Computed values

hexagonal Sc2ZrAl6 (space group P6/mmm) / PBEsol / formation energy -0.48 eV/atom
Zr3Hf2TiPd6 (space group Cmmm) / LDA (remark: doubtful: it includes the strain energy of another functional's geometry) / formation energy -0.60 eV/atom
tetragonal TaIrRhZn (space group I-4m2) / r2SCAN / formation energy -0.65 eV/atom
hexagonal SrCuBi (space group P6_3/mmc) / PBEsol / formation energy -0.53 eV/atom
monoclinic Ca2Pd2Ge (space group C2/c) / PBEsol / formation energy -0.78 eV/atom
tetragonal La2NiAl4Ge2 (space group I4/mmm) / LDA (remark: doubtful: it includes the strain energy of another functional's geometry) / formation energy -0.63 eV/atom
hexagonal Ca3WN3 (space group P6_3/m) / PET-MAD-S 1.6 (machine-learned potential) / formation energy -1.09 eV/atom
orthorhombic Cu2GeS3 (copper germanium sulphide) (space group Fdd2) / PET-MAD-S 1.6 (machine-learned potential) / formation energy -0.43 eV/atom [experimental value: Cu2GeS3 (Cc): formation enthalpy = -213.7 kJ/mol (298 K, EMF)]
orthorhombic Ru2Co3 (space group Immm) / r²SCAN+rVV10 (remark: doubtful: it includes the strain energy of another functional's geometry) / formation energy 0.14 eV/atom
monoclinic Ga2Al5N7 (space group C2/m) / r2SCAN / formation energy -1.07 eV/atom
monoclinic Pd2Pt8Ag (space group C2/m) / PBEsol / formation energy 0.00 eV/atom
tetragonal MoCr4 (space group I4/m) / PET-OMat-S (machine-learned potential) / formation energy 0.06 eV/atom
Rb2SnZn2Te4 (space group C2/m) / PBEsol / formation energy -0.61 eV/atom
Sc3Au3Zn2Sn (space group Amm2) / AM05 (remark: doubtful: it includes the strain energy of another functional's geometry) / formation energy -0.67 eV/atom
Al3Ga5C6 (space group Pm) / PET-OMat-S (machine-learned potential) / formation energy 0.28 eV/atom
rhombohedral La2TeH4 (space group R-3m) / HSE06 / formation energy -1.02 eV/atom